At the HSE06@PBE level, GeSi2O6 [C222, No. 21] (-1.5% biaxial strain in the (001) plane, other dimensions held) shows a computed band gap of 6.69 eV. According to PBE, B1 magnesium selenide has a volume of 20.8 Å³ per atom. At the PBE+D3(BJ) level, Bi3SbS6 [R3m] shows a volume of 25.0 Å³ per atom. At the r2SCAN level, CaMgGe [F-43m] (remark: without LO-TO splitting) shows a top optical phonon of 229 cm⁻¹.